* K3Pm2SmTe6 (C2/m): r2SCAN+rVV10 effective mass of electrons along the crystallographic b axis 0.41 mₑ, electron effective mass along the a axis 0.41 mₑ, electron effective mass perpendicular to the ab plane 0.71 mₑ
* Li4PdZrO6 (C2): DFT-r2SCAN density of states effective mass for electrons 4.9 mₑ, effective density of states for electrons at room temperature 2.7e+20 per cm³, spacing of the two lowest CBs 0.17 eV, hole eff. mass 4.0 mₑ, m*_DOS,h 7.1 mₑ, valence-band effective DOS at room temperature 4.7e+20 per cm³